Compound  Symmetry  System  Functional  Remark  Result
monoclinic HfO2  P21/c  Au on Hf's site, net spin 0 μB at charge +1 and 1 μB at charge 0, in a metastable form at charge 0  DD-r2SCAN  one charge is never the lowest (negative U); from an extrapolated curve; such barriers missed their lab check, and real ones can be far lower  classical electron trapping barrier from configuration-coordinate potential energy curves, defect charge +1 before capture 2.38 eV
gallium nitride  -  V_N–Cd_Ga pair, net magnetization 1 μB (q = +1), 0 μB (q = 0)  DD-r2SCAN  one charge is never the lowest (negative U); such barriers missed their lab check, and real ones can be far lower  classical electron trapping barrier from configuration-coordinate potential energy curves, defect charge +1 before capture 1.05 eV; electron capture barrier from Marcus theory (initial charge state +1) 1.30 eV; nonradiative hole capture barrier in the Marcus approximation, charge state 0 before capture 0.00 eV
beta-silicon nitride  -  Ti_i center, net magnetization 1 μB (q = -1), 0 μB (q = -2)  r2SCAN meta-GGA  one charge is never the lowest (negative U); such barriers missed their lab check, and real ones can be far lower  classical electron trapping barrier from configuration-coordinate potential energy curves, defect charge -1 before capture 0.00 eV; electron capture barrier from Marcus theory (initial charge state -1) 0.00 eV; nonradiative hole capture barrier in the Marcus approximation, charge state -2 before capture 1.93 eV
silicon  -  V_Si–Sb_Si pair, net magnetization 0 μB (q = +1), 1 μB (q = 0)  HSE06 hybrid DFT  the spin is unsure; such barriers missed their lab check, and real ones can be far lower  classical hole-capture energy barrier from the crossing of the configuration-coordinate curves, initial charge 0 0.03 eV; nonradiative hole capture barrier in the Marcus approximation, charge state 0 before capture 0.01 eV
4H-silicon carbide  -  Pd_Si center, at the h site of Si, total magnetic moment 0 μ_B for q = +2 and 1 μ_B for q = +1  HISS  such barriers missed their lab check, and real ones can be far lower  classical hole-capture energy barrier from the crossing of the configuration-coordinate curves, initial charge +1 0.02 eV; nonradiative hole capture barrier in the Marcus approximation, charge state +1 before capture 0.02 eV
α-quartz silica  P3221, trigonal  P_O center, net magnetization 1 μB (q = 0), 0 μB (q = -1)  r2SCAN meta-GGA  such barriers missed their lab check, and real ones can be far lower  classical electron trapping barrier from configuration-coordinate potential energy curves, defect charge 0 before capture 0.66 eV; electron capture barrier from Marcus theory (initial charge state 0) 0.63 eV; nonradiative hole capture barrier in the Marcus approximation, charge state -1 before capture 2.43 eV